{"compound": "BiSbSe2Te", "space_group": "R3m", "system": "P at the Te position, 1 out of 7", "method": "r2SCAN+D3(BJ)", "substitution energy [eV]": 1.23}